Calculated properties

r²SCAN+rVV10//rev-vdW-DF2 predicts that the splitting of surface-bound Si2Cl6 into surface-bound SiCl2SiCl3 and Cl on the Co/Si-terminated (100) face of CoSi already carrying 20.5 adsorbed cobalt atoms per square nanometer (surface cell area 1.17 nm²) (remark: the same calculation in rev-vdW-DF2 missed its lab check on clean surfaces' barriers; the energy of spin polarization is rev-vdW-DF2's; it may split as it lands; the slab's lower magnetic state isn't used; further bonds break past the saddle) has an ETS − EIS, with the adsorbed reactant as initial state of 0.14 eV.
DFT (r2SCAN) predicts that an O atom (bonded to 2 Ga and 1 Zn; 3.38 Å from the defect) at an O vacancy (charge +2; the missing O was bonded to 1 Ga and 3 Zn; nearest metals Zn at 2.3 Å, Zn at 2.8 Å, Zn at 3.3 Å, Zn at 3.3 Å and Zn at 3.6 Å) in amorphous ternary oxide containing gallium and zinc in a mole ratio of 1 to 2 (remark: such values missed their lab check; a learned potential made the glass; includes a lasting rearrangement of the glass) has a ¹⁷O quadrupolar coupling constant C_Q of 4.88 MHz and a ηQ of 0.44.
HSE06 on r²SCAN geometries predicts that a Zn atom (neighbours O at 1.94, 2.01, 2.08 and 2.10 Å; nearest metal Zn at 2.89 Å; 5.36 Å from the defect) at an O vacancy holding one H (charge 0; as H on metal; the missing O was bonded to 3 In; nearest metals In at 2.1 Å, In at 2.2 Å, In at 2.8 Å, In at 3.5 Å and Zn at 3.6 Å) in amorphous ternary oxide containing indium and zinc in a mole ratio of 1 to 5 (remark: not checked against measurements; a learned potential made the glass; it may ionize in a larger cell; the isotropic part lacks core polarization; this form is never the stable one in HSE06) has an isotropic ⁶⁷Zn hyperfine coupling constant of 11.9 MHz, a smallest-magnitude principal value of the ⁶⁷Zn hyperfine tensor of 11.2 MHz, a principal ⁶⁷Zn HFCC (middle in magnitude) of 11.6 MHz and a zinc-67 principal hyperfine parameter A of largest magnitude of 12.8 MHz.
r²SCAN+rVV10 gives the reaction Ti(NMe2)4 → Ti(NMe2)3* + NMe2* (dissociative adsorption) on bare β-Si3N4(0001) (1.50 nm² cell) (remark: charges from the smooth valence density) a Bader atomic charge on the reacting Si centre at the saddle point of 3.05 e and a Bader atomic charge on the reacting Ti centre at the saddle point of 2.01 e.
rev-vdW-DF2 predicts that a supported Sb_4 cluster on bare GaAs(110) (unreacted with the surface) (remark: the same calculation in r2SCAN+rVV10 missed its lab check) has a relative energy of the upright or heaped isomer with respect to the flat-lying isomer of 0.65 eV.
RPBE predicts that Pt segregated at the Σ7 (21-30)[0001] symmetric tilt grain boundary in hcp Ru (solute coverage of one atom per 0.61 nm²) (remark: only its sign in r2SCAN was checked against measurements; the host has moments that may be an artifact) has an effect of solute on work of separation, per solute atom, Rice-Wang (positive = cohesion-enhancing, negative = embrittling), ground-state solute site on either fracture surface of -0.51 eV.
DFT (r2SCAN) predicts that the (S_Ge–O_i) defect complex in Ge-I (ground-state structure at each charge state q) has a trap level Et − Ev (1+/0) of 0.30 eV, a pressure coefficient of the energy separation from the VBM up to the (+1/0) level of -15 meV/GPa and a d(EC − ET)/dp, +1/0 level of 62 meV/GPa.
harmonic transition-state theory on rev-vdW-DF2 gives dissociation of adsorbed cyclo[CH2CH2CH2CH2CH2CH2] into cyclo[CH2CH2CH2CH2CH2CH]* and H* on Al/Ru-terminated RuAl(110) (remark: this method missed its lab check on barriers) a log10 kf(200 °C) in s⁻¹ of 6.6, a log10 kf(300 °C) in s⁻¹ of 7.7, a log10 kf(400 °C) in s⁻¹ of 8.5, a 300 °C reverse rate constant per site at unit coverages, log10(k/s⁻¹) of 7.9 and a log10 of the probability of reaction per surface impingement from the gas at 300 °C of -1.4.
PBE0-D3(BJ)//ωB97X-D3(BJ) predicts that gaseous Cr(CO)5(SMe2) (name: pentacarbonyl(dimethyl sulfide)chromium) (remark: not checked against measurements) has an adiabatic EA (anion relaxes to weakly associated fragments) of 1.01 eV and a VDE of the anionic complex of weakly interacting fragments of 2.65 eV.
PBEsol ΔSCF on HSE06 geometries gives an O atom (bonded to 2 Si at 1.61 to 1.65 Å with an angle of 148°; 2.2 Å from the defect's centre; 1.1 Å into the amorphous SiO2 from the Si/SiO2 interface at the channel's upper face) at an O vacancy (charge 0; 0.1 Å into the amorphous SiO2 from the Si/SiO2 interface at the channel's upper face) in a stack of film of HfO2 on SiO2-covered Si(001) (remark: atoms' shifts narrowly missed their lab check; one small model of the interface) a XPS binding-energy shift of O 1s from the same atom's defect-free value of -0.08 eV, an initial-state O 1s binding energy shift relative to the same atom in the defect-free structure of 0.11 eV and an O 1s chemical shift due to final-state effects, relative to the same atom in the defect-free system of -0.19 eV.
ωB97X-D3(BJ) predicts that gaseous GeH3CH2CHCH2 has a dipole moment μ of 0.48 D.
PBEsol on r²SCAN geometries predicts that an extra Sn atom in organosilicate glass (SiCOH) with one methyl group to each Si (mean over cells' lowest sites) (remark: not checked against measurements; the glass is a bond-switching model) has a trap level Et − Ev (2+/1+) of 1.62 eV and a trap level Et − Ev (1+/0) of 2.13 eV.
RPBE//rev-vdW-DF2 predicts that the reaction C2H2* → CHC* + H* on Ru/Si-terminated CsCl-type RuSi(110) precovered with 14.4 Si per nm² (0.97 nm² cell) (remark: not checked against measurements; the surface itself rearranges; an adsorbed state may be short-lived) has an energy of reaction with all species adsorbed separately of 0.83 eV.
r²SCAN on r²SCAN+rVV10 geometries gives a C atom (in C6H18N3Zr; bonded to 3 H and N; one of 6 alike) of the adsorbed product of the step Zr(NMe2)4 → Zr(NMe2)3* + NMe2* on bare TiN(100) surface (adsorbed at a surface density of 0.86 × 10¹⁴ per cm²) (remark: the program warned about the relaxation's electronic state; the product may have lower forms; the hole is probably overscreened in this small cell) a Bader charge of C with the core hole (hole charge included) of -0.81 e and an increase in the adsorbate's Bader electron population with the core hole (an overestimate of the charge transfer) of 0.67.
RPBE//r²SCAN+rVV10 predicts that the reaction Ge-O-H* + LaCp3 → Ge-O-La(C5H5)2* + CpH (next cycle's ligand exchange; following O-H* + GeCl4 → O-GeCl3* + HCl and then O-GeCl3* + H2O → O-GeCl2(OH)* + HCl and then O-GeCl2(OH)* + H2O → O-GeCl(OH)2* + HCl and then O-GeCl(OH)2* + H2O → O-Ge(OH)3* + HCl; the grafted Ge is bonded to one O of the surface) on α-cristobalite SiO2(101) surface with 4.9 single silanol groups/nm² (1.63 nm² supercell) (remark: not checked against measurements) has an adsorption energy prior to reaction (negative values indicate binding) of 0.09 eV, an energy of the separated products relative to the separated reactants of 0.27 eV, a net energy change from isolated reactants to isolated products at the most favorable site examined of -0.29 eV, a reaction energy ΔEr before product desorption, referenced to the separated reactants of 0.13 eV and a gaseous product desorption energy of 0.15 eV.
LAK on r²SCAN geometries predicts that an O atom (bonded to 3 In; 3.13 Å from the defect) at interstitial H (charge +1; as a hydroxyl; nearest metals In at 2.6 Å, In at 2.7 Å, In at 3.1 Å, In at 3.3 Å and In at 3.4 Å) in amorphous In2O3 (remark: such values missed their lab check; a learned potential made the glass; includes a lasting rearrangement of the glass) has a ¹⁷O quadrupolar coupling constant C_Q of 3.31 MHz.
DFT (r2SCAN) gives migration of the manganese interstitial in zircon-type ZrSiO4 (path: the lowest for long-range travel along one line, charge 0) (remark: an unconfirmed saddle; not checked against measurements) a migration energy of 0.09 eV and a pressure derivative of the migration barrier, dE_m/dP of -0.7 Å^3.
DFT (r2SCAN) predicts that an O atom (bonded to 3 In; 3.01 Å from the defect) at an O vacancy holding one H (charge -1; as H on metal; the missing O was bonded to 3 In; nearest metals In at 1.7 Å, In at 1.9 Å, In at 2.3 Å, Zn at 3.0 Å and In at 3.8 Å) in amorphous ternary oxide containing indium and zinc in a mole ratio of 5 to 1 (remark: not checked against measurements; a learned potential made the glass; it may ionize in a larger cell; metals trap two of the electrons, and in HSE06 such forms are almost never as stable as charge +1; without the cell's charged background, about 0.2 eV higher per unit of positive charge; with the core hole its sign may differ) has an O 1s binding energy shift in the initial-state approximation, relative to the O mean in the pristine film of -0.47 eV and an initial-state chemical shift of the O 1s XPS binding energy from the same atom's defect-free value of -0.13 eV.
rev-vdW-DF2 predicts that Ir(100) with one Ir atom 1.8 Å below the surface replaced by Nb (remark: the real surface reconstructs, unlike this one) has a Nb z-coordinate relative to the top atoms of the clean slab (positive towards vacuum) of -1.74 Å, a Nb off-centering distance of 0.08 Å, a d_min(Nb–Ir) of 2.63 Å, a Bader charge on Nb of 1.52 e and a maximum host-atom displacement Δr_max of 0.04 Å.
DFT (r2SCAN) predicts that Mo at the coincidence-site-lattice interface Cu(111)/bcc Ta(110) (solute coverage 1 atom per 0.78 nm², 14:10 coincidence cell, 10.2° rotation, Ta strained 3.1% and -2.7%) (remark: this method missed its lab check; an idealized interface, with no sites tried inside the Ta; the conductor would break within itself first) has a change in ideal work of separation per segregant atom, Rice-Wang thermodynamic model, segregant on the Ta fracture surface (negative if embrittling) of 0.55 eV and a change in work of separation per unit area (solute on the Ta fracture surface) of 0.11 J/m2.
RPBE gives iridium segregated at the Mo(001)∥TiN(001) coincidence interface (solute coverage 1 atom per 0.79 nm², 8:9 coincidence cell, 45° rotation, TiN strained -0.7% and -0.7%) (remark: the same calculation in r2SCAN missed its lab check; an idealized interface, with no sites tried inside the TiN) a Rice-Wang ΔW_sep per solute, solute retained on the cleaved TiN surface (< 0 embrittling) of 4.69 eV.
r²SCAN+rVV10 predicts that Sn_Sb in ordered Ga0.5Al0.5Sb [P-4m2] (ordered alloy) has a N_unpaired (q = 0) of 1, a N_unpaired (q = -1) of 0.0 and a Sn site-projected magnetic moment inside the PAW augmentation sphere, defect charge 0 of 0.06 Bohr magnetons.
r²SCAN+rVV10 gives the short-circuited TiN(111)/wz-AlN(0001)/TiN(111) heterostructure with each electrode terminated by its Ti plane (8 cation planes thick, rock-salt TiN strained to fit the film, abrupt single-domain model, with 1 N added for each outermost cation at its top interface, polarized away from the top interface, at the interface that the polarization points away from) (remark: not checked against measurements; an electrode reconstructed) a density of atomic contacts across the interface between film-side N and electrode-side Ti of 44.0 per nm², a shortest contact distance between film N and electrode Ti atoms of 1.87 Å, an average contact length d_avg from nitrogen in the film to titanium in the electrode of 1.89 Å, a density of atomic contacts across the interface between film-side Al and electrode-side Ti of 24.0 per nm², a shortest contact distance between film Al and electrode Ti atoms of 3.13 Å and an average contact length d_avg from aluminum in the film to titanium in the electrode of 3.13 Å.
RPBE on rescaled r²SCAN geometries predicts that a freestanding 0.89 nm thick membrane with (100) surface orientation, made of TaC [Fm-3m] (at 300 K, for charge transport in the [001] direction in a slab of 4 atomic planes) (remark: not checked against measurements) has a ballistic conductance per unit width of 10.3 G₀/nm, a Sharvin conductance per unit cross section GSh/A of 0.886 ×10¹⁵ S/m², a ballistic conductance per unit area normalised by its bulk value of 0.955 and a fraction of bulk conductivity at the same constant scattering time of 0.823.
LAK on r²SCAN geometries predicts that a Zn atom (bonded to 5 O at 1.96 to 2.20 Å) in amorphous 1:3:2 indium-gallium-zinc oxide (quenched sample no. 8, free of defects) (remark: such values missed their lab check; a learned potential made the glass) has a ⁶⁷Zn NQCC (C_Q) of -5.8 MHz.
LAK ΔSCF on r²SCAN geometries gives a Zn atom (neighbours O at 1.96, 1.97, 2.00 and 2.04 Å; nearest metal Zn at 2.68 Å) in amorphous 1:3:6 indium-gallium-zinc oxide (quenched sample no. 6, free of defects) (remark: not checked against measurements; a learned potential made the glass) a core-electron binding energy shift ΔCEBE of Zn 2p from the Zn mean in the defect-free film of 0.00 eV.
hybrid DFT (HSE06) predicts that Pd_Zn in ordered Mg0.5Zn0.5Se [P-4m2] (ordered alloy) has a minimum Pd–Se interatomic distance in charge state -2 of 2.43 Å and a Pd displacement from the ideal lattice site, charge state -2 of 1.05 Å.
r²SCAN on r²SCAN+rVV10 geometries predicts that an O atom (in C2F3O2; bonded to C, and to Zr of the surface; one of 2 alike) of reacted CF3COOH (split into C2F3O2 (on Zr) and H (on O)) on pristine monoclinic ZrO2(-111) (adsorbed at a surface density of 0.75 × 10¹⁴ per cm²) (remark: other products may be lower) has a net Bader charge of the oxygen atom in the ground state of -1.22 e, a Bader charge of O with the core hole (hole charge included) of -0.71 e, an increase in the adsorbate's Bader electron population with the core hole (an overestimate of the charge transfer) of 0.21 and a range of initial-state O 1s core-level shifts among like atoms (max − min) of 0.10 eV.
binary-encounter-Bethe (BEB) theory on G0W0 levels//ωB97X-D3(BJ) predicts that gaseous ZrH3 (name: zirconium trihydride) (remark: not checked against measurements) has an electron-impact ionisation rate coefficient for Maxwellian electrons at kT = 2 eV of 5.6e-16 m³/s, an electron-impact ionisation rate coefficient for Maxwellian electrons at kT = 3 eV of 3.5e-15 m³/s, an electron-impact ionisation rate coefficient for Maxwellian electrons at kT = 5 eV of 1.8e-14 m³/s and an electron-impact ionisation rate coefficient for Maxwellian electrons at kT = 10 eV of 7e-14 m³/s.
r²SCAN+rVV10 gives Zr adatom on a free-standing h-BN monolayer with a 21.8° 5-7 grain boundary with N-N bonds (remark: this method missed its lab check) an Eb at the lowest-energy site, relative to the free atom (positive = bound) of 4.10 eV, a relative energy of the deepest site (zero: Zr atom in its bulk) of 1.85 eV and a relative energy of the deepest site (zero: adatom on pristine sheet) of -3.09 eV.
DFT (r2SCAN) gives interphase-boundary diffusion of Zn along coincidence-matched Mo(110)/β-Si3N4(0001) (domain-matched at 15:2 surface unit cells, 19.5° twist, Si3N4 carrying strains of 3.6% and 1.5%) (remark: this method missed its lab check; an idealized interface) an activation energy for diffusion along [-111] (including any defect formation energy) of 3.64 eV, an activation energy for diffusion along [1-12] (including any defect formation energy) of 3.64 eV, a change in diffusion activation energy from bulk to boundary (direction of lowest activation energy) of -0.72 eV and an activation enthalpy of s·δ·Dgb relative to volume diffusion, lowest-energy direction of -1.49 eV.
DFT (r2SCAN) predicts that migration of the iron interstitial in alpha-quartz GeO2 [P3_121] (path: the lowest for long-range travel along one line, charge +2) (remark: not checked against measurements) has a migration energy of 0.11 eV.